PBEsol gives K₂BaPtO₄ in I4̄m2 (+2% biaxial strain in the (001) plane) (remark: doubtful: two programs disagree under PBEsol) a spectral reflectance at 589 nm of 11.26 %, a RI at 589 nm of 1.357 and an Im(ñ) at 589 nm of 0.749.

LDA gives Li₂MnCl₄ in I4̄2m (+2.4% biaxial strain in the (001) plane) a net magnetization of 0.71 μ_B/atom.